DFT results

With r²SCAN+rVV10, we obtain for a randomly mixed alloy of AlSbP (89.1% P) in F-43m a mixing energy of 23.8 meV per atom, a symmetric Margules parameter W of 0.490 eV per shared site, a density of 2.65 g/cm³ and a volume in excess of the Vegard's law prediction of -0.3 %.

With DFT (r2SCAN), we obtain for the (100) surface of SrCaZnIn in F-43m (ending in ZnIn over SrCa and, on the other side, ending in SrCa over ZnIn) a mean E_surf of 0.89 J m-2 and a mean direction-averaged surface stress (tensile positive) of 0.4 N/m.

Calculations on the point defect Pb_Bi in eulytite-type Bi4Ge3O12 with r²SCAN with HSE06 band edges yield an unpaired electron count at charge +1 of 0.00, an unpaired electron count at charge 0 of 1 and an unpaired electron count at charge -1 of 0.00.

Calculations on a randomly mixed alloy of (Gd0.625La0.375)2Sn2O7 in Fd-3m with DFT (r2SCAN) yield a V/N of 13.4 Å3/atom.

Calculations on the point defect H_i in weberite-type O7TaY3 in C2221 with hybrid DFT (HSE06) yield a trap level E_t − E_v (+/-) of 3.32 eV and a trap depth E_c − E_t (+/-) of 1.83 eV.

With DFT (r2SCAN), we obtain for the (001) surface of Hg(OH)F in P212121 (ending in OHF over Hg, from the bulk band edges) an E_vac − E_VBM of 6.53 eV.

Calculations on a (110)-oriented surface of Cu3Au-type MnZn3 (terminated by a half-occupied layer of Zn, with MnZn beneath) with DFT (r2SCAN) yield an E_vac − E_F of 4.35 eV.

Calculations on the (0001) surface of Er2O2Se in P-3m1 (ending in O over Er) with DFT (r2SCAN) (remark: 4f levels left out) yield a mean of the two principal surface stresses (tension positive) of 4.6 N/m.